First-principles data

Sc<sub>5</sub>Sb<sub>3</sub> in Pnma, no. 62
functional: r2SCAN
density of states at the Fermi level with spin-orbit coupling: 0.79 per eV per atom

CaPt<sub>2</sub>Ga in R-3m, no. 166
functional: r2SCAN
density of states at the Fermi level with spin-orbit coupling: 0.41 per eV per atom

BaRhPdSb<sub>2</sub> in P4/nmm, no. 129
functional: r2SCAN
density of states at the Fermi level with spin-orbit coupling: 0.52 per eV per atom

HfZr<sub>3</sub>Sn<sub>2</sub>N<sub>2</sub> in P3m1, no. 156
functional: r2SCAN
density of states at the Fermi level with spin-orbit coupling: 0.41 per eV per atom

Ba<sub>2</sub>Pt<sub>3</sub>AgSi<sub>4</sub> in P-4m2, no. 115
functional: r2SCAN
density of states at the Fermi level with spin-orbit coupling: 0.49 per eV per atom

YMg<sub>2</sub>Au<sub>3</sub> in P-3m1, no. 164
functional: r2SCAN
density of states at the Fermi level with spin-orbit coupling: 0.41 per eV per atom

Sc<sub>2</sub>Hf<sub>3</sub>Co<sub>2</sub> in C2/m, no. 12
functional: r2SCAN
density of states at the Fermi level with spin-orbit coupling: 0.66 per eV per atom
cohesion energy calculated with SO coupling: 5.22 eV atom⁻¹

K<sub>2</sub>CrI<sub>4</sub> in I4/mmm, no. 139
functional: r²SCAN+U+rVV10
density of states at the Fermi level with spin-orbit coupling: 0.11 per eV per atom

Zr<sub>5</sub>FeBi<sub>3</sub> in P-62m, no. 189
functional: r2SCAN
density of states at the Fermi level with spin-orbit coupling: 0.53 per eV per atom

BaZnGa<sub>2</sub>Sn in Imm2, no. 44
functional: r2SCAN
density of states at the Fermi level with spin-orbit coupling: 0.25 per eV per atom

Ti<sub>4</sub>CBi<sub>2</sub> in Pbam, no. 55
functional: r2SCAN
density of states at the Fermi level with spin-orbit coupling: 0.70 per eV per atom

NiSn in P6<sub>3</sub>/mmc, no. 194
functional: r2SCAN
density of states at the Fermi level with spin-orbit coupling: 0.48 per eV per atom

La4GeAsTe2 in P2/m
functional: r²SCAN+rVV10
density of states at the Fermi level with spin-orbit coupling: 0.30 per eV per atom

La3Rh3Sn in Cmcm
functional: r2SCAN
density of states at the Fermi level with spin-orbit coupling: 0.84 per eV per atom

VRh<sub>6</sub>Ir<sub>2</sub> in C2/m, no. 12
functional: r2SCAN
density of states at the Fermi level with spin-orbit coupling: 0.95 per eV per atom
cohesion energy calculated with SO coupling: 5.63 eV atom⁻¹

Hf<sub>5</sub>ZrCo<sub>6</sub> in Immm, no. 71
functional: r2SCAN
density of states at the Fermi level with spin-orbit coupling: 0.39 per eV per atom
cohesion energy calculated with SO coupling: 5.69 eV atom⁻¹

Ca<sub>2</sub>Pt<sub>3</sub>AgGe<sub>4</sub> in P-4m2, no. 115
functional: r2SCAN
density of states at the Fermi level with spin-orbit coupling: 0.38 per eV per atom

AuGe<sub>2</sub> in C2/c, no. 15
functional: r2SCAN
density of states at the Fermi level with spin-orbit coupling: 0.36 per eV per atom

Mg<sub>3</sub>Ga<sub>3</sub>Sn in P6<sub>3</sub>/m, no. 176
functional: r2SCAN
density of states at the Fermi level with spin-orbit coupling: 0.39 per eV per atom

Ba4InPu3O12 in Im-3m
functional: r2SCAN
density of states at the Fermi level with spin-orbit coupling: 0.20 per eV per atom

Mg<sub>3</sub>Pt<sub>4</sub>In<sub>4</sub> in Immm, no. 71
functional: r2SCAN
density of states at the Fermi level with spin-orbit coupling: 0.38 per eV per atom

Pd<sub>2</sub>Te<sub>3</sub> in R-3, no. 148
functional: r2SCAN
density of states at the Fermi level with spin-orbit coupling: 0.53 per eV per atom

HgCrCl<sub>3</sub> in R-3, no. 148
functional: r²SCAN+U+rVV10
density of states at the Fermi level with spin-orbit coupling: 0.15 per eV per atom

PuOs<sub>3</sub>B<sub>2</sub> in P6/mmm, no. 191
functional: r2SCAN
density of states at the Fermi level with spin-orbit coupling: 0.66 per eV per atom

Y<sub>4</sub>Pt in I-42d, no. 122
functional: r2SCAN
density of states at the Fermi level with spin-orbit coupling: 0.98 per eV per atom
cohesion energy calculated with SO coupling: 4.82 eV atom⁻¹

MnPt6Au in P4/mmm
functional: r2SCAN
density of states at the Fermi level with spin-orbit coupling: 0.91 per eV per atom

La<sub>2</sub>NiIr<sub>4</sub>Sn<sub>3</sub> in P-4m2, no. 115
functional: r2SCAN
density of states at the Fermi level with spin-orbit coupling: 0.58 per eV per atom

Ta<sub>6</sub>Cr<sub>5</sub>Ru in Immm, no. 71
functional: r2SCAN
density of states at the Fermi level with spin-orbit coupling: 0.63 per eV per atom
cohesion energy calculated with SO coupling: 5.78 eV atom⁻¹

MgTa<sub>4</sub>Rh<sub>5</sub> in P4/mmm, no. 123
functional: r2SCAN
density of states at the Fermi level with spin-orbit coupling: 0.78 per eV per atom
cohesion energy calculated with SO coupling: 6.32 eV atom⁻¹

MnPdPtAl in F-43m
functional: r2SCAN
density of states at the Fermi level with spin-orbit coupling: 0.35 per eV per atom

Y<sub>2</sub>Au<sub>3</sub>Al<sub>5</sub> in Cmc2<sub>1</sub>, no. 36
functional: r2SCAN
density of states at the Fermi level with spin-orbit coupling: 0.29 per eV per atom

RhIr<sub>2</sub>Zn<sub>5</sub> in I4/mmm, no. 139
functional: r2SCAN
density of states at the Fermi level with spin-orbit coupling: 0.30 per eV per atom
cohesion energy calculated with SO coupling: 3.48 eV atom⁻¹